Simulation summary

| crystal | symmetry | functional | remark | result |
|---|---|---|---|---|
| orthorhombic Tb2In3Sn3 | Pmmm | r2SCAN+rVV10 | - | modulus of elasticity in shear 22 GPa; Young's modulus 61 GPa |
| tetragonal Nb2Mo(110) surface | I4/mmm | DFT (r2SCAN) | on (110), O next to Nb, H to Mo and Nb | r²SCAN barrier height ΔE‡ for dissociating adsorbed H2O 0.21 eV; TS energy for H2O bond scission calculated with the r2SCAN meta-GGA -0.484 eV |
| orthorhombic Ta4BTe8 | Pbam | r2SCAN+rVV10 | - | net magnetic moment μ 0.0 μB per atom |
| rhombohedral Zn2Sc2O5 | R3m | r2SCAN+rVV10 | - | formation energy from the elements -2.8 eV/atom |